r2SCAN gives substitutional Ga on the Si site at the Lomer dislocation core in silicon (Si) in Fd-3m, #227 (Burgers vector 1/2⟨110⟩, line along ⟨110⟩, glide plane (001), core structure: 5/7 ring, one defect per 15.4 Å of line) (remark: this method missed its lab check; the crystal between the cell's cores is strongly sheared) a binding energy to the dislocation (positive if they attract, charge -1) of 0.76 eV.